With PBEsol on r2SCAN geometries, we obtain for Pd vacancy diffusion in Pd2Si [P-62m] (self-diffusion) (remark: not checked against measurements; activation energies built on it missed their lab check) a migration barrier (in all three dimensions) of 1.14 eV.